## MnAl12 in Im-3, no. 204, Pb at the Mn position, site fraction 1/4
PBEsol results
substitutional energy: 4.57 eV

## lead telluride in Cmcm, no. 63, Bi at the Te position, site fraction 1/16
r2SCAN results
remark: doubtful: it includes the strain energy of another functional's geometry
substitutional energy: 1.46 eV

## MnNiSn in F-43m, Fe substituting for Ni, 1 in 8
PBEsol results
remark: doubtful
near-Fermi-level density of states (DOS, window half-width ≈ 0.4 eV): 0.650 states/eV per atom
spin polarization near the Fermi level: 23.41 %
total spin moment m_s of the cell: 22.97 Bohr magnetons
maximum local spin moment: 3.285 Bohr magnetons

## LaAgF4 in P4/mmm, (101) surface, 6.6 Å film
vdW-DF-cx results
remark: doubtful: it includes the strain energy of another functional's geometry
surface formation energy: 0.51 J/m²

## InSbSe3, 2D form
HSEsol results
computed width of the largest electronic gap close to E_F: 1.132 eV
computed E_LUMO − E_HOMO: 1.132 eV

## wurtzite gallium phosphide, Ni at the Ga position, site fraction 1/18
SCAN+rVV10 results
remark: doubtful: it includes the strain energy of another functional's geometry
substitutional energy: 1.60 eV

## AgNiTe2 in R-3m, no. 166, neutral interstitial O, 28-atom supercell, elemental reference states
PBEsol results
remark: doubtful: the cell isn't fully relaxed
energy of formation: -0.73 eV

## La4Y4Sc in I4/mmm, no. 139
HSE06 results
near-Fermi-level density of states (DOS, window half-width ≈ 0.2 eV): 1.365 states/eV per atom